Simulation summary

Task: estimate the r²SCAN result for the (1 1 0) zinc-blende Si0.5Ge0.5 surface in F-43m (H-terminated 9.8 Å slab).
Answer: distance between the film's outermost nuclei other than H 7.787 Å and shortest distance between two atoms other than H 2.383 Å